Task: estimate the CCSD(T) with measured sublimation enthalpies result for the reaction W(C6H6)2(g) + 15 O3(g) → W(s) + C6H6(g) + 6 CO2(g) + 15 O2(g) + 3 H2O(g).
Answer: heat of reaction at 298 K (ΔH) -58.36 eV

Q: What does ωB97M-V with measured sublimation enthalpies give for the reaction Ir(MeCp)(cod)(g) + 9/2 CH3OH(g) → Ir(s) + 7 C2H4(g) + 9/2 HCHO(g) (cod: 1,5-cyclooctadiene) (remark: this method missed its lab check)?
A: The heat of reaction at 298 K (ΔH) is 6.42 eV.

Q: What does CCSD(T) with measured sublimation enthalpies give for the reaction Ni(acac)2(g) + 8 O2(g) → Ni(s) + 10 CO2(g) + 7 H2(g) (acac: acetylacetonate)?
A: The heat of reaction at 298 K (ΔH) is -32.69 eV.

Q: What does ωB97M-V with measured sublimation enthalpies give for the reaction MoCp2Cl2(g) + H2O2(g) → Mo(s) + 5/3 CpH(g) + 5/3 CO(g) + 1/6 O2(g) + 2 HCl(g) (remark: this method missed its lab check)?
A: The heat of reaction at 298 K (ΔH) is -0.44 eV.

Q: What does ωB97M(2) with measured sublimation enthalpies and rev-vdW-DF2's formation energy of the solid give for the reaction TiF4(g) + 3/2 Si2H6(g) → TiSi2(s) + SiF4(g) + 9/2 H2(g) (remark: the same calculation in ωB97M-V missed its lab check)?
A: The heat of reaction at 298 K (ΔH) is -2.58 eV.

Task: estimate the ωB97M-V with measured sublimation enthalpies result for the reaction Co(EtCp)2(g) + 28 N2O(g) → Co(s) + 14 CO2(g) + 9 H2(g) + 28 N2(g) (remark: this method missed its lab check).
Answer: heat of reaction at 298 K (ΔH) -83.78 eV

Task: estimate the ωB97M(2) with measured sublimation enthalpies and rev-vdW-DF2's formation energy of the solid result for the reaction MoCl5(g) + 13/6 SiH3CH3(g) → MoSi2(s) + 1/6 SiCl3CH3(g) + 2 CH4(g) + 9/2 HCl(g) (remark: the same calculation in ωB97M-V missed its lab check).
Answer: heat of reaction at 298 K (ΔH) -3.28 eV